First-principles data

With DFT (r2SCAN), we obtain for the (111) facet of CmPt₂ (Fd-3m) (top layer a half-occupied layer of Pt, then Cm) a magnetization integrated over the sphere around each uppermost Cm atom of 6.87 Bohr magnetons.